Calculated properties

| compound | space group | functional | screening wave vector [Å⁻¹] |
|---|---|---|---|
| KSnCl3 | P212121 | a fit to the RPA's screening (on r²SCAN's bands) | 1.22 |
| trilithium vanadate | Pmn21, #31 | a fit to the RPA's screening (on r²SCAN's bands) | 1.35 |
| ZnSc2S4 | Fd-3m | a fit to the RPA's screening (on r²SCAN's bands) | 1.29 |
| AsF7NaSb | P1, #1 | a fit to the RPA's screening (on r²SCAN's bands) | 1.30 |
| Ag2CdIn2S5 | P21, #4 | a fit to the RPA's screening (on r²SCAN's bands) | 1.22 |
| monoclinic GaTe | C2/m | a fit to the RPA's screening (on r²SCAN's bands) | 1.17 |
| ordered Mg0.5Zn0.5S | I-42d, #122 | a fit to the RPA's screening (on r²SCAN's bands) | 1.23 |
| defect chalcopyrite cadmium aluminum selenide | I-4, #82 | a fit to the RPA's screening (on r²SCAN's bands) | 1.19 |
| Hg2GeO4 | Fddd | a fit to the RPA's screening (on r²SCAN's bands) | 1.36 |
| BiCl6Tl | C2/m, #12 | a fit to the RPA's screening (on r²SCAN's bands) | 1.20 |
| Tl2MgCl4 | I4/mmm | a fit to the RPA's screening (on r²SCAN's bands) | 1.21 |
| sodium chlorostannate | R-3, #148 | a fit to the RPA's screening (on r²SCAN's bands) | 1.25 |
| B3Cl7N3Na7 | Pmm2, #25 | a fit to the RPA's screening (on r²SCAN's bands) | 1.24 |
| Ga2I2O5Sr3 | I4/mmm, #139 | a fit to the RPA's screening (on r²SCAN's bands) | 1.33 |
| CaMg2Cl6 | R-3 | a fit to the RPA's screening (on r²SCAN's bands) | 1.30 |
| cesium magnesium trichloride | P63/mmc, #194 | a fit to the RPA's screening (on r²SCAN's bands) | 1.29 |
| B1 caesium chloride | - | a fit to the RPA's screening (on r²SCAN's bands) | 1.22 |
| Bi2ClO4Y | P4/mmm, #123 | a fit to the RPA's screening (on r²SCAN's bands) | 1.35 |
| AsBa2NZn | P21/m, #11 | a fit to the RPA's screening (on r²SCAN's bands) | 1.21 |
| I6Mg2Pb | P-3m1, #164 | a fit to the RPA's screening (on r²SCAN's bands) | 1.15 |
| CaF3OY | P4/nmm, #129 | a fit to the RPA's screening (on r²SCAN's bands) | 1.45 |
| β-magnesium dichloride | P-3m1, #164 | a fit to the RPA's screening (on r²SCAN's bands) | 1.31 |
| 2H-zinc(II) sulfide | - | a fit to the RPA's screening (on r²SCAN's bands) | 1.29 |
| BeCl4Tl2 | Pnma, #62 | a fit to the RPA's screening (on r²SCAN's bands) | 1.22 |